Computed values

When the gas-phase dissociative electron attachment e⁻ + GaH2(NHMe) → GaH(NHMe) + H⁻ is calculated with CCSD(T)//ωB97X-D3(BJ) (remark: not checked against measurements), the thermochemical threshold energy at 0 K is 2.79 eV.
We ran PBE0-D3(BJ)//ωB97X-D3(BJ) on the DEA reaction of an isolated Li(OH) molecule yielding Li⁻ and neutral OH (remark: not checked against measurements) and found that its thermochemical threshold energy at 0 K is 3.61 eV.